DFT results

When a ZnGe$_{4}$(NH$_{3}$)$_{2}$S$_{9}$(100) slab [#24] is calculated with DFT-r2SCAN, the surface energy γ is 0.1 J/m^2. When a Cs$_{4}$Pt(N$_{3}$)$_{2}$(001) slab [#122] is calculated with r2SCAN+rVV10, the surface energy γ is 0.2 J/m^2. We ran DFT-r2SCAN on a VPd$_{6}$Ag(110) slab [#225] and found that its surface energy γ is 1.6 J/m^2. We ran DFT-r2SCAN on a BiGaO$_{3}$(01$\bar{1}$2) slab [#161] and found that its surface energy γ is 0.8 J/m^2. When an A15 triniobium aluminide(100) slab [#223] is calculated with DFT-r2SCAN, the surface energy γ is 2.2 J/m^2. We ran r2SCAN+rVV10 on a Cu$_{2}$ZnFeAl$_{3}$Te$_{8}$(001) slab [#35] (remark: may be polar) and found that its surface energy γ is 0.4 J/m^2. We ran DFT-r2SCAN on a Mn$_{2}$Pt$_{2}$Al(110) slab [#139] and found that its surface energy γ is 1.5 J/m^2. When a Ti$_{12}$Cr$_{12}$C$_{5}$(311) slab [#216] is calculated with DFT-r2SCAN, the surface energy γ is 2.2 J/m^2. We ran DFT-r2SCAN on a La$_{5}$Ni$_{2}$(201) slab [#15] (no spin) (remark: perhaps lowered by a distortion) and found that its surface energy γ is 0.8 J/m^2. When a FePTe(100) slab [#14] (no spin) is calculated with DFT-r2SCAN, the surface energy γ is 0.8 J/m^2. When a Cr$_{3}$GeC(130) slab [#63] is calculated with DFT-r2SCAN, the surface energy γ is 1.5 J/m^2. We ran r2SCAN+rVV10 on a Hg$_{2}$TeI$_{2}$(112) slab [#122] and found that its surface energy γ is 0.1 J/m^2. We ran r2SCAN+rVV10 on the (001) surface of MgMo3Co4Ge4 [I-42m] (no spin) and found that its surface energy γ is 2.8 J/m^2. When a BaVO$_{3}$(210) slab [#221] is calculated with DFT-r2SCAN (remark: perhaps lowered by a distortion), the surface energy γ is 0.7 J/m^2. When a NaLiLu$_{2}$(NO$_{3}$)$_{8}$(001) slab [#1] is calculated with DFT-r2SCAN, the surface energy γ is 0.1 J/m^2. We ran DFT-r2SCAN on the (100) surface of Cs3Au3Bi2 [P21/m] (remark: perhaps lowered by a distortion) and found that its surface energy γ is 0.2 J/m^2. When the (30-31) surface of ScFeGe [P-62m] is calculated with DFT-r2SCAN, the surface energy γ is 1.7 J/m^2. When a Be$_{23}$Si$_{5}$N$_{22}$(100) slab [#6] is calculated with DFT-r2SCAN, the surface energy γ is 1.9 J/m^2. When the (210) surface of Fe4GaS8 [F-43m] (no spin) is calculated with DFT-PBEsol, the surface energy γ is 0.5 J/m^2. When a Sn$_{2}$TcO$_{6}$(110) slab [#60] is calculated with DFT-r2SCAN, the surface energy γ is 1.6 J/m^2. When a LiBe$_{2}$H$_{3}$(BH$_{4}$)$_{2}$(101) slab [#82] is calculated with DFT-r2SCAN, the surface energy γ is 0.1 J/m^2. When a MgCdO$_{2}$(100) slab [#141] is calculated with DFT-r2SCAN, the surface energy γ is 0.8 J/m^2. When the (11-23) surface of Ga3VO7 [R3m] is calculated with DFT-r2SCAN (remark: may be polar), the surface energy γ is 1.2 J/m^2. We ran DFT-PBEsol on a Nd$_{3}$Tb$_{3}$CrSbTe(11$\bar{2}$0) slab [#174] and found that its surface energy γ is 0.9 J/m^2. We ran DFT-r2SCAN on a Cr$_{3}$W$_{2}$O$_{15}$(001) slab [#82] (no spin) and found that its surface energy γ is 0.2 J/m^2. We ran r2SCAN+rVV10 on a B1 lead(II) selenide(110) slab and found that its surface energy γ is 0.5 J/m^2. We ran DFT-r2SCAN on a Lu$_{3}$MgZrN$_{5}$(01$\bar{1}$3) slab [#156] and found that its surface energy γ is 1.4 J/m^2. We ran DFT-r2SCAN on a RuRe$_{2}$O$_{6}$(113) slab [#136] and found that its surface energy γ is 1.5 J/m^2. When a Te$_{2}$O$_{4}$I(001) slab [#2] is calculated with r2SCAN+rVV10, the surface energy γ is 0.1 J/m^2. When a Ti$_{2}$MoC$_{3}$(203) slab [#62] is calculated with DFT-r2SCAN, the surface energy γ is 1.6 J/m^2. When the (301) surface of SrCe2Se4 [I-42d] is calculated with DFT-r2SCAN (remark: may be polar), the surface energy γ is 0.7 J/m^2. We ran DFT-r2SCAN on a Fe$_{9}$Si(203) slab [#123] and found that its surface energy γ is 2.4 J/m^2.